amorphous 52.7In2O3·32.1HfO2·15.3WO3; DFT (r2SCAN) (remark: a learned potential made the glass); static dielectric constant 17.9